La3AgSiS7 (P63, hexagonal) by GGA-PBEsol => directionally averaged hole effective mass (harmonic mean) 1.167 m0
Tl4InGa3Se8 (P-42m, tetragonal) by GGA-PBEsol => directionally averaged hole effective mass (harmonic mean) 0.461 m0, mixing enthalpy with respect to I4/mcm TlInSe2 and I4/mcm TlGaSe2 3.333 meV atom⁻¹